First-principles data

r2SCAN+rVV10//rev-vdW-DF2 predicts that SiHCl3* → SiCl3* + H* on a CoSi(100) slab (Co/Si-terminated) with a preadsorbed Cp coverage of 1.9 nm⁻² (slab area 1.56 × 10⁻¹⁴ cm² per cell) (remark: the same calculation in rev-vdW-DF2 missed its lab check on clean surfaces' barriers; the slab's lower magnetic state isn't used; it binds differently on the clean surface; the clean surface's cell may differ in width; the clean surface's value is doubtful) has a difference in gas-referenced transition-state energy between the covered and clean surfaces (covered − clean) of 1.09 eV.

RPBE//rev-vdW-DF2 predicts that AlH3(N(CH3)3)(a) → AlH3(a) + N(CH3)3(a) over Ir (111) at a Cl precoverage of 6.8 per nm² (slab area 1.03 × 10⁻¹⁴ cm² per cell) (remark: only an estimate, as no saddle converged; the clean surface's value is doubtful) has a difference in gas-referenced transition-state energy between the covered and clean surfaces (covered − clean) of -0.30 eV.

rev-vdW-DF2 predicts that Si2Cl6* dissociation into SiCl2SiCl3* and Cl* on the Si-terminated (112) surface of tetragonal MoSi2 with 12.1 preadsorbed F atoms per nm² (slab area 1.24 × 10⁻¹⁴ cm² per cell) (remark: this method missed its lab check on clean surfaces' barriers; the surface itself rearranges; the layer rearranges into a higher form than its reference, and a lower one may exist; may include a further rebuilding of the surface; the clean surface's value is doubtful; it binds differently on the clean surface) has a difference in gas-referenced transition-state energy between the covered and clean surfaces (covered − clean) of 4.36 eV.

optB88-vdW//rev-vdW-DF2 gives the reaction Ru(CH2CHCHCH2)(PhEt)* → Ru(cyclo[C(CH2CH2)CHCHCHCHCH])(CH2CHCHCH2)* + H* on Ru(10-15) precovered with 5.9 CO per nm² (1.69 nm² cell, PhEt: ethylbenzene) (remark: the same calculation in rev-vdW-DF2 missed its lab check on clean surfaces' barriers) a difference in gas-referenced transition-state energy between the covered and clean surfaces (covered − clean) of 0.83 eV.

rev-vdW-DF2 predicts that SiHCl3* dissociation to SiHCl2* and Cl* on the Ni/Si-terminated NiSi(111) surface at a preadsorbed Ni coverage of 7.8 nm⁻² (slab area 1.16 × 10⁻¹⁴ cm² per cell) (remark: this method missed its lab check on clean surfaces' barriers; the clean surface was searched harder than the layer; only an estimate, as no saddle converged; it binds differently on the clean surface) has a difference in gas-referenced transition-state energy between the covered and clean surfaces (covered − clean) of -1.70 eV.

rev-vdW-DF2 predicts that CH3CH2I* → C2H5* + I* on acac-precovered Mo(110) (2.3 acac/nm²) (1.75 nm² cell, acac: acetylacetonate) (remark: this method missed its lab check on clean surfaces' barriers; the layer has a lower arrangement that the search missed; the clean surface's cell may differ in width) has a difference in gas-referenced transition-state energy between the covered and clean surfaces (covered − clean) of 0.87 eV.

r2SCAN+rVV10//rev-vdW-DF2 gives the bond-breaking step RhH(CO)4* → Rh(CO)4* + hydrogen adatom on rhodium (111) with a preadsorbed NH density of 6.0 nm⁻² (slab area 1.01 × 10⁻¹⁴ cm² per cell) (remark: the same calculation in rev-vdW-DF2 missed its lab check on clean surfaces' barriers; the layer rearranges into a higher form than its reference, and a lower one may exist; the slab's lower magnetic state isn't used; the clean surface's value is doubtful; the top lies below the separated reactants or products) a difference in gas-referenced transition-state energy between the covered and clean surfaces (covered − clean) of 0.73 eV.